According to HISS, BGa3InP5(11-20) in #160 (7.6 Å film) (remark: doubtful: it includes the strain energy of another functional's geometry) has a surface energy γ of 0.64 J/m².
According to LDA (VWN), AgHgIn2Pd4Sc8 in #10 has a theoretical band-gap energy of 0.00 eV.
At the DFT-HSE06 level, Cd substituting for Ga (Cd_Ga) (next to 3 As and 1 P) in AlAs3Ga3P in #25 (1 in 12) shows a theoretical max. energy gap near E_F of 1.666 eV and a theoretical E_gap (HOMO-LUMO) of 0.000 eV.
At the DFT-PBEsol level, neutral La on the Ba site (La_Ba) in Ba2LaO6Ta in #148 (30-atom cell, from the pure elements) shows a ΔE_f of 0.68 eV.
At the DFT-r2SCAN level, S substituting for F (S_F) (next to 1 V) in Cs2F4V in #139 (1 in 20) (remark: not the ground state) shows a total spin magnetic moment of the cell of 14 μB.
According to DFT-PBEsol, Au3Co4CuNi2Pt6 in #1 has a ΔH_f of 0.02 eV atom⁻¹.
At the optPBE-vdW level, Ca2MgZnBi4 in C2 (remark: doubtful) shows a density of states within about 0.4 eV of the Fermi energy of 0.170 states/eV per atom.
At the HSE03 level, AgBa2Ga3 in #69 shows a density of states within about 0.4 eV of the Fermi energy of 0.603 states/eV per atom.
According to DFT-PBEsol, SSe3TeZn5(11-20) in #160 (8.0 Å film) has a surface energy γ of 0.35 J/m².
According to DFT-r2SCAN, a neutral Al vacancy (site 1 of 3) in GaAl3Sb4 in Pm (32-atom cell) has a theoretical max. energy gap near E_F of 0.719 eV and a theoretical E_gap (HOMO-LUMO) of 0.000 eV.
According to DFT-PBEsol, Ta substituting for Sn in IrSn in P-3m1 (1 in 18) has a ΔE_sub of 0.09 eV.
According to DFT-HSE06, FePtSc2 in #123 has a theoretical band-gap energy of 0.00 eV.
At the DFT-PBEsol level, Si substituting for C (Si_C) (site 3 of 3) in C3NbTaW2 in #160 (1 in 12) shows a density of states within about 0.4 eV of the Fermi energy of 0.437 states/eV per atom.
At the DFT-r2SCAN level, AgMgPtZr(1 1 0) in #216 (7.0 Å film) shows a density of states within about 0.2 eV of the Fermi energy of 0.664 states/eV per atom.
At the CAM-B3LYP level, CsKZnSn in P21/m (remark: doubtful) shows a theoretical max. energy gap near E_F of 3.066 eV and a theoretical E_gap (HOMO-LUMO) of 3.066 eV.
At the RS-DDH level, CsKTeCl4I2 in I-4m2 shows a theoretical band-gap energy of 3.27 eV.
According to DFT-PBEsol, Na substituting for Mg in MgMoF5 in C2/c (1 in 4) (remark: not the ground state) has a total spin magnetic moment of the cell of 11 μB and a maximum local spin moment of 1.785 μB.
According to WC, Al2Ga2NP3(0 1 0) in #8 (7.3 Å film) has an ionization energy of 5.57 eV.
At the HISS level, CoHf5Ru4(1 0 1) in #123 (6.3 Å film) shows a density of states within about 0.2 eV of the Fermi energy of 0.409 states/eV per atom.
According to DFT-r2SCAN, Al4Ir2NiPt in #99 has a cell parameter a of 2.949 Å, a length of lattice vector c of 12.20 Å, a crystal density of 11.68 g/cc, a mean nearest-neighbour distance of 2.561 Å and a separation of the closest pair of atoms of 2.494 Å.
In the lab, bulk Ni3Si (Pm-3m) shows a band gap of 0 eV (metallic, no gap). According to DFT-HSE06, β1-trinickel silicide(3 1 1) (4.2 Å film) has a theoretical band-gap energy of 0.00 eV.
According to r²SCAN+D3(BJ), a neutral O-site vacancy (V_O) (site 5 of 6) in a sheet of BiHO6Se2 (30-atom cell, from the pure elements) has a ΔE_f of 2.32 eV.
According to DFT (LDA), a neutral Ag vacancy in AgMnInTe3 in P1 (36-atom cell, from the pure elements) (remark: doubtful: it includes the strain energy of another functional's geometry) has a ΔE_f of 0.89 eV.
At the DFT-PBEsol level, AuNiPd2(10-10) in #166 (4.0 Å film) shows a density of states within about 0.2 eV of the Fermi energy of 1.390 states/eV per atom, a spin polarization near the Fermi level of -57.74 % and a maximum local spin moment of 0.986 μB.
At the SevenNet-l3i5+D3(BJ) (machine-learned potential) level, a neutral Hf-site vacancy (V_Hf) in Ag2CsHfRbSe4 in #3 (36-atom cell, from the pure elements) shows a ΔE_f of 5.76 eV.
According to MACE-MPA-0 (machine-learned potential), Ca2MgO3(0 1 0) in #71 (11.6 Å film) has a surface energy γ of 0.60 J/m².
At the LAK level, Te substituting for Se (Te_Se) (site 1 of 4) in Bi4GeSe7 in #164 (1 in 21) shows a theoretical max. energy gap near E_F of 0.949 eV and a theoretical E_gap (HOMO-LUMO) of 0.949 eV.
According to DFT-PBEsol, manganese aluminum germanide(1 0 0) in #62 (9.3 Å film) has a total magnetic moment per atom of 0.27 Bohr magnetons per atom.
At the optB88-vdW level, the (11-20) surface of YHfN2 in R-3m (8.2 Å film) shows a density of states within about 0.2 eV of the Fermi energy of 0.459 states/eV per atom.
At the DFT-PBEsol level, N2PU2(11-20) in #164 (3.7 Å film) (remark: doubtful) shows a maximum local spin moment of 1.084 μB.
At the r²SCAN+D3(BJ) level, a neutral Se-site vacancy (V_Se) (site 4 of 6) in HfSe6TaTi in #156 (36-atom cell) shows a mean outward NN displacement Δr around the defect of 0.398 Å and a maximum host-atom displacement Δr_max of 0.452 Å.
At the r²SCAN+SOC level, P2Pt5 in #15 (remark: doubtful: it includes the strain energy of another functional's geometry) shows a ΔH_f of -0.41 eV atom⁻¹.